Calculated properties

HSE06 hybrid DFT gives In2GaAlSb3As (space group P1, no. 1) a computed band gap of 0.81 eV. GGA-PBEsol gives Sn2Ge5C (space group Cmm2) (+1.6% biaxial strain in the (100) plane) (remark: without LO-TO splitting) a highest-frequency Γ mode without LO–TO splitting of 471 cm⁻¹.